Relaxed structures from a DFT study of these cases:
- tetraisopropoxohafnium adsorbed on a full inhibitor layer of bis(dimethylamino)dimethylsilane (bound by SiMe2(NMe2)2 + H* → SiC4H12N* + C2H7N; 1.7 per nm²) on amorphous HfO2 with 6.7 OH per nm²
- the reaction O-H* + Hf(OiPr)4 → O-Hf(OiPr)3* + iPrOH (Hf(OiPr)4 = tetraisopropoxohafnium) at a full inhibitor layer of bis(dimethylamino)dimethylsilane (bound by SiMe2(NMe2)2 + H* → SiC4H12N* + C2H7N; 1.7 per nm²) on amorphous HfO2 with 6.7 OH per nm²
- the reaction O-[C4H12NSi]* + Hf(OiPr)4 → O-Hf(OiPr)3* + [C4H12NSi]OiPr (Hf(OiPr)4 = tetraisopropoxohafnium) at a full inhibitor layer of bis(dimethylamino)dimethylsilane (bound by SiMe2(NMe2)2 + H* → SiC4H12N* + C2H7N; 1.7 per nm²) on amorphous HfO2 with 6.7 OH per nm²
- tetraisopropoxohafnium adsorbed on a full inhibitor layer of bis(dimethylamino)dimethylsilane (bound by SiMe2(NMe2)2 + H* → SiC4H12N* + C2H7N; 1.7 per nm²), less one molecule per cell, on amorphous HfO2 with 6.7 OH per nm²
- the reaction O-H* + Hf(OiPr)4 → O-Hf(OiPr)3* + iPrOH (Hf(OiPr)4 = tetraisopropoxohafnium) at a full inhibitor layer of bis(dimethylamino)dimethylsilane (bound by SiMe2(NMe2)2 + H* → SiC4H12N* + C2H7N; 1.7 per nm²), less one molecule per cell, on amorphous HfO2 with 6.7 OH per nm²
- the reaction O-[C4H12NSi]* + Hf(OiPr)4 → O-Hf(OiPr)3* + [C4H12NSi]OiPr (Hf(OiPr)4 = tetraisopropoxohafnium) at a full inhibitor layer of bis(dimethylamino)dimethylsilane (bound by SiMe2(NMe2)2 + H* → SiC4H12N* + C2H7N; 1.7 per nm²), less one molecule per cell, on amorphous HfO2 with 6.7 OH per nm²

They can include metastable forms and reference structures, such as a clean host or a free molecule. Learned potentials proposed many of the starting structures, and made any amorphous part.

A slab (C9H34Hf29O66), relaxed in r2SCAN+rVV10 with the first 49 atoms held:
138
Lattice="11.0452 0 0 -0.3012 10.8186 0 0 0 32.5" pbc="T T F"
H 3.936 6.808 6
O 4.147 7.473 6.655
H 0.503 1.544 7.021
H 2.618 3.776 7.005
O 1.034 0.885 7.479
O 1.971 3.436 7.627
H 6.892 8.544 7.691
O 1.544 9.102 7.869
O 9.528 8.735 8.066
Hf 3.057 7.979 8.209
H 4.377 10.627 8.22
O 2.018 6.307 8.3
O 4.565 9.685 8.312
O 6.901 8.257 8.61
Hf -0.088 9.996 8.559
O 10.165 4.413 8.75
Hf 2.333 1.742 8.914
O 4.261 1.958 8.916
Hf 1.026 4.792 8.981
H 6.879 6.044 8.958
O 9.872 0.572 9.287
O 6.962 5.309 9.578
O 7.571 2.533 9.751
Hf 8.725 8.243 9.782
O 1.72 0.124 9.932
Hf 5.617 9.168 10.042
O 1.548 3.061 10.13
Hf 8.717 4.309 10.109
O 3.958 7.954 10.117
Hf 5.618 2.347 10.356
O 9.403 6.454 10.389
O 10.53 9.066 10.431
O 5.564 0.263 10.567
Hf 8.797 1.012 10.78
O 7.66 9.826 10.836
O 0.983 5.385 10.872
O 5.046 4.194 10.951
O 6.887 7.56 10.973
O 9.74 2.813 11.216
Hf 6.206 5.764 11.69
O 1.466 8.172 11.661
Hf 0.733 10.249 11.7
Hf -0.152 6.857 11.828
Hf 0.517 3.438 11.92
O 7.726 4.499 11.956
O 4.279 2.079 12.061
O 6.846 1.814 12.203
Hf 3.387 7.977 12.179
O 5.192 9.052 12.168
O 9.96 0.187 12.251
O 0.994 1.499 12.343
O 4.174 6.108 12.345
O 2.788 10.176 12.529
Hf 5.162 0.294 12.633
O 10.301 5.037 12.588
Hf 4.031 3.977 12.746
Hf 7.379 8.689 12.743
O 9.389 8.096 12.765
O 2.108 3.961 13.238
O 6.73 6.871 13.473
O 6.701 10.462 13.466
Hf 7.464 3.124 13.619
O 5.744 4.239 13.643
O 0.42 9.924 13.7
O 0.354 6.89 13.928
Hf 10.775 1.076 13.986
O -0.069 3.157 14.227
O 2.965 8.102 14.237
O 8.847 1.74 14.263
O 4.426 0.077 14.516
Hf 10.223 5.155 14.574
Hf 10.135 8.606 14.738
Hf 2.206 10.067 14.745
O 8.282 4.696 14.777
O 7.927 8.764 14.828
H 5.872 4.819 15.03
Hf 7.904 0.126 15.131
O 1.541 1.223 15.084
O 6.534 1.833 15.075
Hf 1.845 3.303 15.225
O 3.888 2.794 15.294
O 3.244 5.305 15.362
Hf 7.414 6.692 15.379
Hf 1.886 6.813 15.424
O 9.61 10.533 15.377
O 9.438 6.841 15.626
O 0.744 5.042 15.806
O 0.905 8.704 15.811
O 5.987 5.223 15.958
Hf 4.918 1.22 16.074
O 3.08 10.625 16.694
O 6.226 10.632 16.677
Hf 4.3 4.433 16.836
O 6.545 7.706 16.884
H 6.149 9.684 16.921
O 2.372 3.489 17.271
O 2.353 7.205 17.378
H 5.921 7.242 17.455
H 2.518 10.664 17.474
H 2.056 8.105 17.568
O 5.143 2.614 17.653
H 10.442 3.807 17.88
H 1.8 4.015 17.871
H 10.87 6.253 17.886
H 9.006 4.713 18.387
O 4.296 5.527 18.407
H 5.598 2.607 18.497
C 10.031 4.448 18.663
C 10.88 5.696 18.833
O 1.175 5.317 19.12
Hf 2.82 6.391 19.419
H 10.003 3.877 19.595
H 9.324 6.918 19.711
O 2.737 8.339 19.721
H 5.238 9.174 19.834
C 10.345 6.6 19.932
H -0.081 7.497 20.028
H 3.045 10.315 20.093
C 3.22 9.343 20.584
C 4.717 9.173 20.794
H 10.35 6.074 20.891
O 3.283 5.796 21.197
H 4.913 8.221 21.296
H 5.126 9.977 21.411
H 1.385 9.461 21.715
C 2.452 9.322 21.896
H 3.693 4.083 22.213
H 1.262 4.559 22.326
C 3.344 5.108 22.416
H 2.596 8.356 22.385
H 2.796 10.111 22.568
H 5.323 5.839 22.869
C 1.952 5.032 23.025
H 1.587 6.04 23.241
C 4.343 5.781 23.344
H 4.014 6.796 23.58
H 1.959 4.46 23.955
H 4.442 5.225 24.278

A molecule (C7H19NOSi), relaxed in r2SCAN+rVV10:
29
C7H19NOSi
Si 0.637 0.796 0.222
C 1.74 0.17 1.589
H 1.649 -0.909 1.737
H 2.793 0.394 1.408
H 1.457 0.656 2.525
C 0.741 2.645 0.057
H 0.132 3.001 -0.778
H 1.769 2.968 -0.12
H 0.378 3.141 0.96
C 2.156 -0.931 -1.431
N 1.047 -0.029 -1.228
C 0.317 0.25 -2.448
H 2.673 -1.128 -0.494
H 2.89 -0.522 -2.141
H 1.815 -1.893 -1.837
H -0.526 0.913 -2.246
H -0.084 -0.672 -2.89
H 0.954 0.73 -3.205
C -1.829 -0.996 2.199
C -1.495 -0.773 0.735
C -2.713 -0.903 -0.16
O -0.955 0.541 0.575
H -2.241 -1.994 2.357
H -2.565 -0.259 2.526
H -0.938 -0.888 2.819
H -0.745 -1.514 0.418
H -3.161 -1.894 -0.065
H -2.439 -0.744 -1.203
H -3.457 -0.155 0.119
